DFT results

crystal; space group; theory; result
Pt14NbTi; P4/mmm; DFT-r2SCAN; "3d orbital population per Ti atom (occupied states) 2.7; centroid of the occupied Ti 3d PDOS (EF = 0) -3.04 eV; 4d orbital population per Nb atom (occupied states) 4.0; centroid of the occupied Nb 4d PDOS (EF = 0) -3.89 eV; 5d orbital population per Pt atom (occupied states) 8.9; centroid of the occupied Pt 5d PDOS (EF = 0) -3.52 eV"
Sr5Se7; P-1; r2SCAN+rVV10; "4p orbital population per Se atom (occupied states) 5.1; band center ε_4p − E_VBM of occupied Se states -1.67 eV"
Sn4La10O3; I4/mmm; DFT-r2SCAN; "5d orbital population per La atom (occupied states) 2.0; centroid of the occupied La 5d PDOS (EF = 0) -2.05 eV; 4f orbital population per La atom (occupied states) 0.2; centroid of the occupied La 4f PDOS (EF = 0) -1.94 eV; 5s orbital population per Sn atom (occupied states) 1.4; centroid of the occupied Sn 5s PDOS (EF = 0) -7.20 eV"
Mn3Sb4(N2H4)2(OH)2S8; P-1; r2SCAN+rVV10; "2p orbital population per O atom (occupied states) 5.2; band center ε_2p − E_VBM of occupied O states -5.21 eV; 2p orbital population per N atom (occupied states) 3.8; band center ε_2p − E_VBM of occupied N states -6.97 eV; 1s orbital population per H atom (occupied states) 0.4; band center ε_1s − E_VBM of occupied H states -7.98 eV"
CsH5I2O6F4; P21/c; DFT-r2SCAN; "5p orbital population per Cs atom (occupied states) 6.0; band center ε_5p − E_VBM of occupied Cs states -5.27 eV; 1s orbital population per H atom (occupied states) 0.4; band center ε_1s − E_VBM of occupied H states -7.25 eV; 5p orbital population per I atom (occupied states) 2.1; band center ε_5p − E_VBM of occupied I states -4.91 eV"
Au2Fr2S3; C2/c; r2SCAN+rVV10; "5d orbital population per Au atom (occupied states) 9.6; band center ε_5d − E_VBM of occupied Au states -3.07 eV; 3p orbital population per S atom (occupied states) 4.7; band center ε_3p − E_VBM of occupied S states -2.49 eV"
In3Ni2Ba2; C2/m; DFT-r2SCAN; "5p orbital population per In atom (occupied states) 2.6; centroid of the occupied In 5p PDOS (EF = 0) -2.45 eV"
Ce3S4; I-43d; DFT-r2SCAN; "5d orbital population per Ce atom (occupied states) 1.7; 4f orbital population per Ce atom (occupied states) 1.3; centroid of the occupied Ce 4f PDOS (EF = 0) -0.69 eV; 3p orbital population per S atom (occupied states) 4.6; centroid of the occupied S 3p PDOS (EF = 0) -4.34 eV"